Calculated properties

When a neutral N monovacancy (site 3 of 7) in HfZr5NbN7 in No. 160 (supercell size: 42 atoms) is calculated with HSE06, the density of electronic states g(E) within roughly 0.4 eV on either side of the Fermi level is 0.262 states/eV per atom. We ran SevenNet-l3i5+D3(BJ) (machine-learned potential) on a neutral N monovacancy (next to 2 In and 4 Sc) in YSc4In3N8 in No. 12 (32-atom host supercell, chemical potentials taken from the elemental phases) and found that its E_f is 2.57 eV.